Calculated properties

S<sub>8</sub>Ta<sub>2</sub>VW in P-6m2, Nb at the Ta position (Nb<sub>Ta</sub>), 1 in 6 by r2SCAN+D3(BJ) => lattice parameter along the a axis 3.251 angstrom, lattice constant c 24.45 angstrom, average distance from the dopant site to its 6 nearest neighbors 2.461 angstrom, ΔV<sub>atom</sub>/V<sub>atom</sub> 0.032 %